First-principles data

[HSE] TaMo [C2/m, monoclinic], (010) facet, 4.5 Å film (remark: doubtful: it includes the strain energy of another functional's geometry): γ_surf = 3.05 J/m^2
[GGA-PBEsol] Ti4AlSb [C2/m], (110) surface, 6.8 Å film: γ_surf = 2.06 J/m^2